Simulation summary

formula & space group & system & method & remark & surface energy σ [J/m^2] \\
\hline
double perovskite La$_2$MgGeO$_6$ & - & (02$\bar{2}$1) slab & r²SCAN & - & 1.45 \\
Zr$_3$N & P6$_3$22 & (11$\bar{2}$2) slab & r²SCAN & - & 2.09 \\
Sr10Bi4O3 & I4/mmm & (001) surface & r²SCAN & - & 0.15 \\
La$_4$Ni$_3$Ir & Pmm2 & (110) slab, no spin & LDA & - & 1.06 \\
LiAlTiO$_4$ & Imma & (103) slab & r²SCAN & may be polar & 1.47 \\
ZnIn$_2$SnP$_4$ & I$\bar{4}$ & (001) slab & r2SCAN+rVV10 & may be polar & 1.17 \\
Co$_4$Be$_3$Ge & P4/mmm & (113) slab, no spin & r2SCAN+rVV10 & - & 3.13 \\
LaCoN$_3$ & C2/m & (001) slab, no spin & r²SCAN & - & 0.49 \\
KSrTa$_2$O$_6$ & P4/mmm & (001) slab & r2SCAN+rVV10 & - & 1.30 \\
K3MoCl6 & P21/c & (11-3) surface & r2SCAN+U+rVV10 & - & 0.33 \\
CdInSbTe & R3m & (01$\bar{1}$8) slab & r2SCAN+rVV10 & - & 0.46 \\
RbHgSbSe$_3$ & P2$_1$/c & (101) slab & r2SCAN+rVV10 & - & 0.32 \\
ThRhAl & P$\bar{6}$2m & (21$\bar{3}$0) slab & r²SCAN & - & 1.52 \\
Sr$_3$Pd$_2$O$_5$ & Immm & (001) slab & r²SCAN & - & 0.71 \\
Cu$_2$ZnSiTeSe$_3$ & Cm & (221) slab & r²SCAN & - & 0.42 \\
L12 CoNi$_3$ & - & (111) slab & r²SCAN & - & 2.13 \\
B$_2$AsP & I$\bar{4}$2d & (211) slab & r²SCAN & may be polar & 1.86 \\
Gd$_3$Pd$_6$Ga$_2$ & Im$\bar{3}$m & (310) slab & r²SCAN & - & 1.38 \\
TiV$_8$W$_3$ & P3m1 & (11$\bar{2}$0) slab & r²SCAN & - & 3.12 \\
AuSbS & Pnma & (110) slab & r²SCAN & perhaps lowered by a distortion & 0.11 \\
Sb$_3$Te$_2$S$_2$ & C2/m & (110) slab & r2SCAN+rVV10 & perhaps lowered by a distortion & 0.23 \\
Ca5Si3 & I4/mcm & (001) surface & r²SCAN & - & 0.92 \\
Nb2Ir & P42/mnm & (101) surface & r2SCAN+rVV10 & - & 3.06 \\
TaAl$_2$ & I4$_1$/amd & (116) slab & r²SCAN & - & 1.39 \\
VO & Pmmn & (010) surface & r2SCAN+U+rVV10 & - & 1.63 \\
Ni8GaAs2 & Immm & (011) surface, no spin & r2SCAN+rVV10 & - & 1.98 \\
BaRh$_4$As$_{12}$ & Im$\bar{3}$ & (301) slab & r2SCAN+rVV10 & - & 1.10 \\
YGa$_3$ & P6$_3$/mmc & (0001) slab & r2SCAN+rVV10 & - & 1.36 \\
GeAs$_4$Te$_7$ & P$\bar{3}$m1 & (10$\bar{1}$3) slab & r2SCAN+rVV10 & - & 0.37 \\
Y$_6$Al$_3$O & Cmc2$_1$ & (221) slab & r²SCAN & - & 1.06 \\
Fe$_3$Ni$_{13}$ & Im$\bar{3}$m & (211) slab & r²SCAN & - & 2.58 \\
PrOS & Cmce & (100) slab & r²SCAN & - & 0.74 \\